Computed values

At the LDA+U level, Pt substituting for Zn in chalcopyrite ZnSiP2 (I-42d) (25% Pt) (remark: doubtful) shows a total magnetization of the cell of 0.098 Bohr magnetons.